[harmonic transition-state theory on optB88-vdW//rev-vdW-DF2] the reaction HCO* → CH* + O* on Rh(111) precovered with 4.0 C per nm², 1.01 nm² cell (remark: the same calculation in rev-vdW-DF2 missed its lab check on clean surfaces' barriers; the layer rearranges into a higher form than its reference, and a lower one may exist): log10(k_1/s⁻¹), forward step, T = 200 °C = -3.5, log10(k_1/s⁻¹), forward step, T = 300 °C = -0.6, log10(k_1/s⁻¹), forward step, T = 400 °C = 1.4, log10(k_rev/s⁻¹) at 300 °C, per site at unit coverages = -0.2